Calculations on CrTeS in R-3m, #166 with r²SCAN+rVV10 yield a local magnetic moment on Cr of 2.60 μB, a local magnetic moment on Te of -0.16 μB and a local magnetic moment on S of -0.14 μB.
Calculations on Rb2Zn3RuF12 in R-3m with r2SCAN meta-GGA yield a local magnetic moment on Ru of 1.20 μB.